{"compound": "V_O + N near the interface of a-Al2O3 on a-In3GaZn2O8", "system": "2.6 Å into the amorphous In3GaZn2O8 from interface 1", "method": "TASK", "remark": "one site in one model; shallow levels aren't counted; the defect moves or rebonds away from this site; includes a wider rearrangement of the stack; a more oxidized form may be more stable", "energetically favored charge state with the Fermi level at the top of the valence band of amorphous In3GaZn2O8 [e]": 5}